Calculated properties

| Formula | Space group | Case | Functional | Remark | Result |
|---|---|---|---|---|---|
| tetragonal Hf1 O4 Si1 | No. 141 | Cu_Hf, charge 0, spin 3/2, about Cs symmetry, nucleus: Cu with 6 O at 1.98 to 2.18 Å, part of the defect and with the most spin | HSE06 | transition-metal guests' couplings missed their lab check; a lower, rearranged state exists; the ground state is unsure; the orbital term is left out, and may be large | ⁶³Cu anisotropic hyperfine constant b (A∥ = a + 2b) 17.8 MHz |
| α-cristobalite SiO2(101) with 4.9 single silanols per nm² | - | band of the scissor of CH2 bonded to C and O (3 modes per cell) at the reacting site after the step O-H* + Hf(OEt)4 → O-Hf(OEt)3* + EtOH, 1.6 nm² cell | r2SCAN+rVV10 | such values missed their lab check in r2SCAN+rVV10; the product may have lower forms | intensity-weighted mean harmonic frequency 1503 cm⁻¹; harmonic frequency of the deuterated isotopologue (D replacing H) 1114 cm⁻¹ |
| CoCp(CO)2 adsorbed on W(110), with half a layer of O in threefold hollows (2×1) | - | coverage 0.88 per nm², intact | r2SCAN+rVV10 | at best metastable, as a reacted form is lower in r2SCAN+rVV10 | slab deformation energy 0.75 eV; energy cost of distorting the adsorbate from its free geometry to its adsorbed geometry 3.59 eV; adsorbate-surface interaction energy E_int at the adsorbed geometry -6.40 eV; non-local van der Waals contribution to the adsorption energy -0.90 eV |
| polar o-HfO2 co-doped on the cation sublattice with Ca (6.25%) and Ta (12.5%) | - | stress-free, one quasi-random Hf26Ta4Ca2O64 cell, uniform polarization reversal with oxygen crossing the cation planes, through Pbcm | LDA | the same calculation in r2SCAN+rVV10 missed its lab check; real films switch at far lower fields | E_c (intrinsic, max. path slope, forward) 20.1 MV/cm; intrinsic coercive field from the maximum slope of the switching path, backward 22.8 MV/cm |
| amorphous In-Ga-Zn oxide (In:Ga:Zn = 2:1:3) | - | O atom (bonded to 1 In, 1 Ga and 2 Zn; 3.76 Å from the defect) at interstitial H (charge +1; as a hydroxyl; nearest metals In at 2.5 Å, In at 2.6 Å, Ga at 2.6 Å, Zn at 2.7 Å and In at 2.7 Å) | LAK on r2SCAN geometries | such values missed their lab check; a learned potential made the glass | electric quadrupole coupling constant C_Q of the O-17 nucleus -2.14 MHz |
| Ge–O scission reaction between H3PO4 and a water-solvated germanium silicate cluster (GeF3-OSi(OH)3) | - | 3 further explicit waters, etchant at 1 mol/L, an alternative to the lowest path found, associative path | LC-ωPBE-D3(BJ)/SMD//B3LYP-D4 | this method missed its lab check; rough, as a constrained structure stands in for a saddle | largest free energy barrier at 25 °C measured from the reactants or any preceding minimum 55.0 kJ mol⁻¹ |
| amorphous In-Zn mixed oxide with a molar In-to-Zn ratio of 2:1 | - | O atom (neighbours In at 2.07 Å (which has 5 O), In at 2.13 Å (5 O), In at 2.17 Å (5 O), In at 2.42 Å (6 O); 3.99 Å from the defect) at an O vacancy (charge +2; the missing O was bonded to 2 In and 1 Zn; nearest metals Zn at 1.5 Å, In at 2.1 Å, Zn at 2.7 Å, In at 2.9 Å and Zn at 3.1 Å) | r2SCAN | such values missed their lab check; a learned potential made the glass | electric quadrupole coupling constant C_Q of the O-17 nucleus 2.83 MHz; asymmetry parameter η of the electric field gradient tensor 0.52 |
| cubic C | No. 227 | H_i–C_i complex, charge 0, Cs symmetry, local vibrational mode: the highest of 7, mainly a stretch of C-H | RPBE at r2SCAN's lattice | - | harmonic wavenumber ν̃ 3707 cm⁻¹ |
| bare Ta(110) | - | C atom (in C3H9Si; bonded to 3 H and Si, and to Ta of the surface; one of 2 alike) of the adsorbed product of the step SiHMe3 → SiMe3* + H*, coverage 0.81 per nm² | r2SCAN on r2SCAN+rVV10 geometries | the product may have lower forms | Bader atomic charge q(C) in the electronic ground state -0.74 e; QTAIM charge of C in the presence of the core hole, including the hole's charge -1.41 e; gain in QTAIM electron population of the adsorbate due to the core hole (exaggerates the charge transfer) 0.58 |
| the reaction Ti(Cp)* → Ti(cyclo[CCHCHCHCH])* + H* on Si/Ti-terminated Ti5Si3(0001) | - | - | harmonic transition-state theory on optB88-vdW//rev-vdW-DF2 | the same calculation in rev-vdW-DF2 missed its lab check on barriers; the program warned about an electronic state | log₁₀(k_−1/s⁻¹), reverse step, per site with θ = 1 for each reacting adsorbate, T = 300 °C 0.6 |
| gaseous PdCpH⁻ | - | doublet, anion of: (cyclopentadienyl)hydridopalladium | ωB97X-D3(BJ) | - | zero-point vibrational energy (ZPVE) 2.360 eV |
| Mg6 cluster adsorbed on the clean (-111) surface of monoclinic HfO2 | - | lowest flat-lying form | r2SCAN+rVV10 | - | shortest intracluster Mg–Mg distance 2.91 Å; nearest-neighbour distance to surface O 1.94 Å; Hirshfeld-partitioned net spin moment on the supported cluster 0.3 Bohr magnetons; cluster adhesion energy referenced to the unrelaxed gas-phase cluster in its supported shape (positive means bound) 5.79 eV |